DFT results

Compound	Space group	Functional	Remark	Result
SnHfSi2O8	Pmmm	PBE	-	density 6.327 g/cm³; mean distance to the nearest neighbour 1.900 Å; lattice constant a 2.974 Å; lattice constant b 6.459 Å; lattice constant c 6.576 Å; mean distance from the Hf site to its 6 nearest neighbours 2.023 Å
Ti$_2$GeSi$_3$	C222, No. 21	RPBE	doubtful: the average over energy may be far from the value at the Fermi level itself, and can even change the other way	density of states within about 0.4 eV of the Fermi level 0.359 states/eV per atom